{"formula": "TiO₂-II", "case": "temperature: 300", "xc": "r2SCAN", "largest principal value of the r2SCAN BTE lattice thermal conductivity tensor at 300 K [W m-1 K-1]": 9.08, "lattice thermal conductivity along the least conductive direction at 300 K (BTE, r2SCAN) [W m-1 K-1]": 5.62, "ratio of maximum to minimum directional lattice thermal conductivity at 300 K from the Boltzmann transport equation with the r2SCAN functional": 1.61, "average LTC at 300 K excluding isotope scattering, from r2SCAN Boltzmann transport calculations [W m-1 K-1]": 7.63, "mean fractional phonon linewidth ⟨Γ/ω⟩ at T = 300 K from r²SCAN [%]": 2.8, "MFP below which phonons contribute 50% of κ_lat at 300 K (r²SCAN, BTE) [nm]": 21.2}
{"formula": "CuZn₃GaS₅", "sg": "C222₁, orthorhombic", "case": "temperature: 300", "xc": "r2SCAN", "largest principal value of the r2SCAN BTE lattice thermal conductivity tensor at 300 K [W m-1 K-1]": 16.25, "average LTC at 300 K excluding isotope scattering, from r2SCAN Boltzmann transport calculations [W m-1 K-1]": 15.77, "four-phonon scattering rate of heat-carrying phonons normalized to their total rate at 300 K (Boltzmann equation, r2SCAN functional) [%]": 15, "MFP below which phonons contribute 50% of κ_lat at 300 K (r²SCAN, BTE) [nm]": 317.2}